Computed values

## β-Si3N4(0001) with 6.0 OH and 6.0 NH per nm², carrying the product of O-H* + Ru(tmm)(CO)3 → O-Ru(CO)3(tmm·H)*, reaction Ru(CO)3(tmm·H)* + H2 → Ru(CO)2(tmm·H)(H2)* + CO, 1.50 nm² supercell, gas pressure 10 Pa
transition-state theory on optB88-vdW//r2SCAN+rVV10 results
remark: not checked against measurements; a lower path may exist; the ligand could probably leave far faster unaided; the slab has a lower form
E_a(from adsorbed state, 250 °C) in the Arrhenius rate law: 1.09 eV
log k (base 10, k in s⁻¹) for the surface reaction from the adsorbed state at 250 °C: 3.0
log k_b (base 10, backward reaction, s⁻¹) at 250 °C: 11.7
base-10 logarithm of the reactive sticking coefficient, 250 °C: -9.6

## amorphous HfO2 with 6.7 OH per 100 Å² of surface, reaction Hf(NMe2)4 → HfC8H24N4(H)* (in which the surface's O-H bond parts, with what it took from the surface in brackets; Hf(NMe2)4 = tetrakis(dimethylamido)hafnium) at a full inhibitor layer of trimethoxy(propyl)silane (bound by Si(nPr)(OMe)3 + H* → SiC5H13O2* + CH4O; 2.5 per nm²), 1.19 nm² supercell, gas pressure 10 Pa
transition-state theory on r2SCAN+rVV10 results
remark: not checked against measurements; an unconfirmed saddle; one patch of a glass that a learned potential made; with estimated vibrations
E_a(from adsorbed state, 250 °C) in the Arrhenius rate law: 1.01 eV
log10 of the prefactor of the reaction from the adsorbed state in s⁻¹ at 250 °C: 9.9
log k (base 10, k in s⁻¹) for the surface reaction from the adsorbed state at 250 °C: 0.2
log k_b (base 10, backward reaction, s⁻¹) at 250 °C: 12.5
lg(r_f / s⁻¹) per site, reverse reaction excluded, T = 250 °C: -9.2

## bare W(110) slab, reaction Hf(NMe2)4 → C8H23HfN4* + H* (by C-H scission; Hf(NMe2)4 = tetrakis(dimethylamido)hafnium) at a full inhibitor layer of 1,3-diisopropylimidazol-2-ylidene (bound by IiPr → C9H15N2* + ½ H2; 1.3 per nm²), 1.48 nm² supercell, gas pressure 10 Pa
transition-state theory on optB88-vdW//r2SCAN+rVV10 results
remark: not checked against measurements; with estimated vibrations
E_a(from adsorbed state, 250 °C) in the Arrhenius rate law: 0.53 eV
log k (base 10, k in s⁻¹) for the surface reaction from the adsorbed state at 250 °C: 3.4
log k_b (base 10, backward reaction, s⁻¹) at 250 °C: 3.0
base-10 logarithm of the reactive sticking coefficient, 250 °C: -4.8

## Cu2O(100) with 5.6 bridging OH/nm² (model of native copper oxide), reaction Ru(EtCp)2 → C14H17Ru* + H* (by C-H scission; Ru(EtCp)2 = bis(ethylcyclopentadienyl)ruthenium) at a full inhibitor layer of acetic acid (bound by AcOH + OH* → C2H3O2* + H2O; 5.6 per nm²), 1.43 nm² supercell, gas pressure 10 Pa
transition-state theory on r2SCAN+rVV10 results
remark: not checked against measurements; a higher saddle may lie on the way; other bonds change too; with estimated vibrations
E_a(from adsorbed state, 250 °C) in the Arrhenius rate law: 2.60 eV
log10 of the prefactor of the reaction from the adsorbed state in s⁻¹ at 250 °C: 14.0
log k (base 10, k in s⁻¹) for the surface reaction from the adsorbed state at 250 °C: -11.0
log k_b (base 10, backward reaction, s⁻¹) at 250 °C: 6.5
lg(r_f / s⁻¹) per site, reverse reaction excluded, T = 250 °C: -20.1

## TiN (100), bare, reaction [C4H4N]* + Ru(tmm)(CO)3 → [C4H4N]Ru(tmm)(CO)2* + CO (Ru(tmm)(CO)3 = tricarbonyl(trimethylenemethane)ruthenium) at a full inhibitor layer of pyrrole (bound by pyrrole → C4H4N* + ½ H2; 3.9 per nm²), less one molecule per cell,, 1.78 nm² supercell, gas pressure 10 Pa
transition-state theory on r2SCAN+rVV10 results
remark: not checked against measurements; an unconfirmed saddle; with estimated vibrations
E_a(from adsorbed state, 250 °C) in the Arrhenius rate law: 1.71 eV
log10 of the prefactor of the reaction from the adsorbed state in s⁻¹ at 250 °C: 13.1
log k (base 10, k in s⁻¹) for the surface reaction from the adsorbed state at 250 °C: -3.4
log k_b (base 10, backward reaction, s⁻¹) at 250 °C: 11.1
base-10 logarithm of the reactive sticking coefficient, 250 °C: -9.7

## amorphous SiO2 with 4.1 OH per nm², reaction O-H* + AlEt3 → O-AlEt2* + C2H6 (AlEt3 = triethylaluminium), 1.45 nm² cell, gas at 10 Pa
transition-state theory on r2SCAN+rVV10 results
remark: this method missed its lab check on sticking probabilities; one patch of a glass that a learned potential made; the slab has a lower form
E_a(from adsorbed state, 250 °C) in the Arrhenius rate law: 0.16 eV
log10 of the prefactor of the reaction from the adsorbed state in s⁻¹ at 250 °C: 13.3
log k (base 10, k in s⁻¹) for the surface reaction from the adsorbed state at 250 °C: 11.8
log k_b (base 10, backward reaction, s⁻¹) at 250 °C: -6.1
base-10 logarithm of the reactive sticking coefficient, 250 °C: 0.0

## 4H-SiC(0001), with one H on each top Si atom, reaction Si-H* + HfCl4 → Si-Cl* + HfHCl3, 0.98 nm² cell, gas at 10 Pa
transition-state theory on r2SCAN+rVV10 results
remark: this method missed its lab check on sticking probabilities; on the hexagonally stacked one of this polytype's two terraces
E_a(from adsorbed state, 250 °C) in the Arrhenius rate law: 1.58 eV
log10 of the prefactor of the reaction from the adsorbed state in s⁻¹ at 250 °C: 11.8
log k (base 10, k in s⁻¹) for the surface reaction from the adsorbed state at 250 °C: -3.4
base-10 logarithm of the reactive sticking coefficient, 250 °C: -17.5

## disordered RuO2 layer on Ru(0001), with 3.8 OH per nm² (a model of ruthenium's native oxide), reaction MoCl5 → MoCl4* + Cl* at a full inhibitor layer of (dimethylamino)trimethylsilane (bound by SiMe3(NMe2) + H* → SiC3H9* + C2H7N; 2.5 per nm²), 1.57 nm² cell, gas at 10 Pa
transition-state theory on optB88-vdW//r2SCAN+rVV10 results
remark: not checked against measurements; its electronic state is in doubt; one patch of a glass that a learned potential made; the top may be a constrained point on the way into the layer; with estimated vibrations
E_a(from adsorbed state, 400 °C) in the Arrhenius rate law: 1.06 eV
log k (base 10, k in s⁻¹) for the surface reaction from the adsorbed state at 400 °C: 3.1
log k_b (base 10, backward reaction, s⁻¹) at 400 °C: 7.7
lg(r_f / s⁻¹) per site, reverse reaction excluded, T = 400 °C: -4.6

## bare Ru(0001) slab, reaction RuCpEt(CO)2 → Ru(C5H5)Et(CO)* + CO* (RuCpEt(CO)2 = dicarbonyl(cyclopentadienyl)(ethyl)ruthenium) at a full inhibitor layer of (dimethylamino)trimethylsilane (bound by SiMe3(NMe2) → SiC5H14N* + ½ H2; 1.9 per nm²), less one molecule per cell,, 1.57 nm² supercell, gas pressure 10 Pa
transition-state theory on r2SCAN+rVV10 results
remark: not checked against measurements; with estimated vibrations
E_a(from adsorbed state, 250 °C) in the Arrhenius rate law: 0.53 eV
log10 of the prefactor of the reaction from the adsorbed state in s⁻¹ at 250 °C: 13.1
log k (base 10, k in s⁻¹) for the surface reaction from the adsorbed state at 250 °C: 8.0
log k_b (base 10, backward reaction, s⁻¹) at 250 °C: 5.9
lg(r_f / s⁻¹) per site, reverse reaction excluded, T = 250 °C: 4.2

## bare Pt(111) slab, reaction [C5H14NSi]* + HfCl4 → Cl* + [C5H14NSi]HfCl3* at a full inhibitor layer of (dimethylamino)trimethylsilane (bound by SiMe3(NMe2) → SiC5H14N* + ½ H2; 1.8 per nm²), 1.67 nm² supercell, gas pressure 10 Pa
transition-state theory on optB88-vdW//r2SCAN+rVV10 results
remark: not checked against measurements; from a constrained structure, not a true saddle; the top may be a constrained point on the way into the layer; with estimated vibrations
E_a(from adsorbed state, 250 °C) in the Arrhenius rate law: 0.38 eV
log k (base 10, k in s⁻¹) for the surface reaction from the adsorbed state at 250 °C: 8.4
log k_b (base 10, backward reaction, s⁻¹) at 250 °C: 6.8
lg(r_f / s⁻¹) per site, reverse reaction excluded, T = 250 °C: 0.7

## bare Co(0001), reaction Ru(tmm)(CO)3 → C7H5O3Ru* + H* (by C-H scission; Ru(tmm)(CO)3 = tricarbonyl(trimethylenemethane)ruthenium) at a full inhibitor layer of ethanol (bound by EtOH → C2H5O* + ½ H2; 5.4 per nm²), less one molecule per cell,, 1.47 nm² cell, gas at 10 Pa
transition-state theory on r2SCAN+rVV10 results
remark: not checked against measurements; from a constrained structure, not a true saddle; the inhibitors move aside, over an unknown barrier; the reference layer relaxed to a lower form; the top may be a constrained point on the way into the layer; with estimated vibrations
E_a(from adsorbed state, 250 °C) in the Arrhenius rate law: 0.94 eV
log10 of the prefactor of the reaction from the adsorbed state in s⁻¹ at 250 °C: 11.7
log k (base 10, k in s⁻¹) for the surface reaction from the adsorbed state at 250 °C: 2.7
log k_b (base 10, backward reaction, s⁻¹) at 250 °C: 9.0
base-10 logarithm of the reactive sticking coefficient, 250 °C: -11.0

## bare Cu(111) slab, reaction RuCp2 → C10H9Ru* + H* (by C-H scission; RuCp2 = bis(cyclopentadienyl)ruthenium) at a full inhibitor layer of acetylacetone (enol) (bound by Hacac → C5H7O2* + ½ H2; 2.7 per nm²), 1.48 nm² supercell, gas pressure 10 Pa
transition-state theory on rev-vdW-DF2//r2SCAN+rVV10 results
remark: not checked against measurements; the inhibitors move aside, over an unknown barrier; with estimated vibrations
E_a(from adsorbed state, 250 °C) in the Arrhenius rate law: 1.43 eV
log k (base 10, k in s⁻¹) for the surface reaction from the adsorbed state at 250 °C: -1.1
log k_b (base 10, backward reaction, s⁻¹) at 250 °C: 6.4
base-10 logarithm of the reactive sticking coefficient, 250 °C: -14.9

## H–Si(110) (every top-layer Si singly H-terminated), reaction Si-H* + AsH3 → Si-AsH2* + H2, 1.25 nm² supercell, gas pressure 10 Pa
transition-state theory on rev-vdW-DF2//r2SCAN+rVV10 results
remark: this method missed its lab check on sticking probabilities
E_a(from adsorbed state, 250 °C) in the Arrhenius rate law: 1.85 eV
log k (base 10, k in s⁻¹) for the surface reaction from the adsorbed state at 250 °C: -6.2
log k_b (base 10, backward reaction, s⁻¹) at 250 °C: -10.9
base-10 logarithm of the reactive sticking coefficient, 250 °C: -19.7

## amorphous Al2O3 with 7.2 OH per 100 Å² of surface, reaction [C6H5S]* + Mo(CO)6 → [C6H5S]Mo(CO)5* + CO at a full inhibitor layer of benzenethiol (bound by PhSH + OH* → C6H5S* + H2O; 2.7 per nm²), 1.11 nm² supercell, gas pressure 10 Pa
transition-state theory on rev-vdW-DF2//r2SCAN+rVV10 results
remark: not checked against measurements; from a constrained structure, not a true saddle; one patch of a glass that a learned potential made; the slab has a lower form; with estimated vibrations
E_a(from adsorbed state, 250 °C) in the Arrhenius rate law: 1.37 eV
log k (base 10, k in s⁻¹) for the surface reaction from the adsorbed state at 250 °C: -0.9
log k_b (base 10, backward reaction, s⁻¹) at 250 °C: 6.4
base-10 logarithm of the reactive sticking coefficient, 250 °C: -11.2

## bare Mo(110) slab, reaction MoO2Br2 → MoO2Br* + Br* at a full inhibitor layer of bis(dimethylamino)dimethylsilane (bound by SiMe2(NMe2)2 → SiC6H17N2* + ½ H2; 2.0 per nm²), less one molecule per cell,, 1.54 nm² supercell, gas pressure 10 Pa
transition-state theory on r2SCAN+rVV10 results
remark: not checked against measurements; an unconfirmed saddle; with estimated vibrations
E_a(from adsorbed state, 400 °C) in the Arrhenius rate law: 0.49 eV
log10 of the prefactor of the reaction from the adsorbed state in s⁻¹ at 400 °C: 13.2
log k (base 10, k in s⁻¹) for the surface reaction from the adsorbed state at 400 °C: 9.6
lg(r_f / s⁻¹) per site, reverse reaction excluded, T = 400 °C: 4.1

## amorphous Ta2O5 with 4.7 OH per 100 Å² of surface, reaction O-H* + RuO4 → O-RuO3(OH)*, 1.27 nm² supercell, gas pressure 10 Pa
transition-state theory on rev-vdW-DF2//r2SCAN+rVV10 results
remark: this method missed its lab check on sticking probabilities; a lower path may exist; one patch of a glass that a learned potential made; the slab has a lower form
E_a(from adsorbed state, 250 °C) in the Arrhenius rate law: 1.28 eV
log k (base 10, k in s⁻¹) for the surface reaction from the adsorbed state at 250 °C: -1.4
log k_b (base 10, backward reaction, s⁻¹) at 250 °C: 10.2
lg(r_f / s⁻¹) per site, reverse reaction excluded, T = 250 °C: -8.8

## hydroxylated m-ZrO2(-111) with 4.5 × 10¹⁴ bridging OH/cm², reaction O-H* + Ru(EtCp)2 → O-Ru(EtCp)* + EtCpH (Ru(EtCp)2 = bis(ethylcyclopentadienyl)ruthenium) at a full inhibitor layer of trimethoxy(propyl)silane (bound by Si(nPr)(OMe)3 + H* → SiC5H13O2* + CH4O; 2.3 per nm²), 1.33 nm² supercell, gas pressure 10 Pa
transition-state theory on optB88-vdW//r2SCAN+rVV10 results
remark: not checked against measurements; from a constrained structure, not a true saddle; with estimated vibrations
E_a(from adsorbed state, 250 °C) in the Arrhenius rate law: 4.64 eV
log k (base 10, k in s⁻¹) for the surface reaction from the adsorbed state at 250 °C: -32.2
base-10 logarithm of the reactive sticking coefficient, 250 °C: -43.7

## hydrogen-passivated Si0.5Ge0.5(100)-(2×1) surface with a single H on every dimer atom, reaction Ge2H6 → GeH2(GeH3)* + H* (opening one of the surface's Si-Ge bonds), 1.22 nm² supercell, gas pressure 10 Pa
transition-state theory on optB88-vdW//r2SCAN+rVV10 results
remark: r2SCAN+rVV10 missed its lab check on sticking probabilities; one random arrangement of the alloy; with estimated vibrations
E_a(from adsorbed state, 250 °C) in the Arrhenius rate law: 1.80 eV
log k (base 10, k in s⁻¹) for the surface reaction from the adsorbed state at 250 °C: -4.5
log k_b (base 10, backward reaction, s⁻¹) at 250 °C: -6.5
base-10 logarithm of the reactive sticking coefficient, 250 °C: -16.9

## hydroxylated w-ZnO(0001) with 5.6 bridging OH nm⁻², reaction O-H* + RuO4 → O-RuO3(OH)*, 1.08 nm² supercell, gas pressure 10 Pa
transition-state theory on r2SCAN+rVV10 results
remark: this method missed its lab check on sticking probabilities; a higher saddle may lie on the way; includes a rearrangement of the surface; the path was followed in a higher electronic state; the polar slab has an unscreened field
E_a(from adsorbed state, 250 °C) in the Arrhenius rate law: 0.13 eV
log10 of the prefactor of the reaction from the adsorbed state in s⁻¹ at 250 °C: 12.8
log k (base 10, k in s⁻¹) for the surface reaction from the adsorbed state at 250 °C: 11.5
lg(r_f / s⁻¹) per site, reverse reaction excluded, T = 250 °C: 4.3

## amorphous InGaZnO4 with 6.9 OH per 100 Å² of surface, reaction Ru(tmm)(CO)3 → Ru(tmm)(CO)2* + CO (Ru(tmm)(CO)3 = tricarbonyl(trimethylenemethane)ruthenium), 1.16 nm² supercell, gas pressure 10 Pa
transition-state theory on r2SCAN+rVV10 results
remark: this method missed its lab check on sticking probabilities; one patch of a glass that a learned potential made; the slab has a lower form; with estimated vibrations
E_a(from adsorbed state, 250 °C) in the Arrhenius rate law: 1.47 eV
log10 of the prefactor of the reaction from the adsorbed state in s⁻¹ at 250 °C: 12.7
log k (base 10, k in s⁻¹) for the surface reaction from the adsorbed state at 250 °C: -1.5
log k_b (base 10, backward reaction, s⁻¹) at 250 °C: 8.5
base-10 logarithm of the reactive sticking coefficient, 250 °C: -11.8

## germanium (100) surface, 2×1 dimer reconstruction, with one hydrogen atom on each dimer atom, reaction Ge-H* + SiH3Cl → Ge-Cl* + SiH4, 1.28 nm² supercell, gas pressure 10 Pa
transition-state theory on rev-vdW-DF2//r2SCAN+rVV10 results
remark: this method missed its lab check on sticking probabilities; a lower path may exist
E_a(from adsorbed state, 250 °C) in the Arrhenius rate law: 1.40 eV
log k (base 10, k in s⁻¹) for the surface reaction from the adsorbed state at 250 °C: -0.7
log k_b (base 10, backward reaction, s⁻¹) at 250 °C: -0.5
base-10 logarithm of the reactive sticking coefficient, 250 °C: -14.5

## bare cubic TaN(100), distorted, reaction MoF6 → MoF5* + F*, 1.54 nm² supercell, gas pressure 10 Pa
transition-state theory on r2SCAN+rVV10 results
remark: this method missed its lab check on sticking probabilities; a lower path may exist; a structure isn't fully relaxed; the ideal slab's distortion is peculiar to this cell
E_a(from adsorbed state, 250 °C) in the Arrhenius rate law: 0.06 eV
log10 of the prefactor of the reaction from the adsorbed state in s⁻¹ at 250 °C: 13.0
log k (base 10, k in s⁻¹) for the surface reaction from the adsorbed state at 250 °C: 12.5
base-10 logarithm of the reactive sticking coefficient, 250 °C: 0.0

## clean C54-TiSi2(001), reaction MoO2Cl2 → MoOCl2* + O* at a full inhibitor layer of 3-hexyne (bound by hexyne → C6H9* + H*; 2.6 per nm²), 1.57 nm² supercell, gas pressure 10 Pa
transition-state theory on optB88-vdW//r2SCAN+rVV10 results
remark: not checked against measurements; from a constrained structure, not a true saddle; its electronic state is in doubt; the slab has a lower form; with estimated vibrations
E_a(from adsorbed state, 400 °C) in the Arrhenius rate law: 0.98 eV
log k (base 10, k in s⁻¹) for the surface reaction from the adsorbed state at 400 °C: 5.9
log k_b (base 10, backward reaction, s⁻¹) at 400 °C: 11.5
lg(r_f / s⁻¹) per site, reverse reaction excluded, T = 400 °C: 4.2

## bare tetragonal W2N(001), of the β-Mo2N type, reaction aniline → C6H6N* + H* (by C-H scission, on the surface's metal atoms), 1.46 nm² cell, gas at 10 Pa
transition-state theory on rev-vdW-DF2//r2SCAN+rVV10 results
remark: this method missed its lab check on sticking probabilities; its electronic state is in doubt; the slab has a lower form
E_a(from adsorbed state, 250 °C) in the Arrhenius rate law: 0.49 eV
log k (base 10, k in s⁻¹) for the surface reaction from the adsorbed state at 250 °C: 7.7
log k_b (base 10, backward reaction, s⁻¹) at 250 °C: 5.4
base-10 logarithm of the reactive sticking coefficient, 250 °C: 0.0